DFT (r2SCAN) gives W substituting for Al (6-fold site) in delta-Pd2Al3 (P-3m1) (5.56% W) a cell length a of 4.246 angstrom, a c-axis length of 5.140 angstrom, an avg. dopant–NN distance (6 neighbors) of 2.614 angstrom and a ΔV$_{atom}$/V$_{atom}$ of 0.995 %.
DFT (r2SCAN) predicts that VCuGa$_2$ (No. 123) has a cell length a of 3.842 angstrom and a c-axis length of 3.614 angstrom.